At the r²SCAN+rVV10 level, a (211) slab of cubic InNi4Sc in F-43m (spin-unpolarized) shows a surface energy of 2.23 J/m2.

At the DFT-r2SCAN level, Mg2HgS3 in Cmc21 (temperature: 300) shows a lattice thermal conductivity along c at 300 K by the Boltzmann equation in r2SCAN of 3.11 W/(m K).

At the r²SCANh level, tetragonal WBaO4 shows an energy of formation of -2.86 eV/atom. As measured, it has a formation enthalpy of -402 kcal/mol, or -2.91 eV/atom (298 K).

According to r²SCAN+rVV10, orthorhombic Ba4KO5 in Immm has a density of 5.40 g/cm³, an energy above competing phases of 58 meV/atom, a cohesive energy of 4.86 eV/atom and a states at Fermi level of 0.52 per eV per atom.

At the PBEsol, from the optical spectrum level, tetragonal CuBiAg2Se4 in I-4 (wavelength: 633, thickness: 10) shows a plasma energy of the free electrons of 2.48 eV.

At the r²SCAN, static, by perturbation theory level, struvite-type TlMgAsO4·6H2O shows a largest static d for like polarisations of 2.04 pm/V and a powder-averaged static d of 1.10 pm/V.

According to DFT-r2SCAN, B2 ZnMn has an energy of formation of -0.11 eV/atom.

At the the Boltzmann equation for a metal (on r²SCAN's electron-phonon coupling, with PBEsol's spin-orbit correction) level, HfZr4N5 in I4/m shows a mean free path of electrons at 300 K in r2SCAN, with any correction for spin-orbit coupling of 4.6 nm, a phonon-limited resistivity at 300 K in r2SCAN, with any correction for spin-orbit coupling of 17.38 μΩ cm, a resistivity at 300 K of a square wire 8 nm wide in r2SCAN, with any correction for spin-orbit coupling of 21.7 μΩ cm, a Drude lifetime of the electrons at 300 K in r2SCAN, with any correction for spin-orbit coupling of 4.5 fs, a ratio of the highest to the lowest resistivity by direction of 1.19 and a phonon-limited resistivity at 300 K along the best direction of 15.52 μΩ cm.

At the r²SCAN+rVV10 level, orthorhombic YSbSe3 in Pnma shows a net moment of 0.00 μB/atom.

According to DFT-HSE06, tetragonal Ga2BiSe4 in P4/nnc has a calculated band gap of 2.81 eV.

According to DFT-r2SCAN, TaMn2Pt9 in P4/mmm has a volume of 15.2 Å³/atom.

At the r²SCAN+rVV10 level, a (0001) slab of 4H-GaSe shows a surface energy of 0.13 J/m2.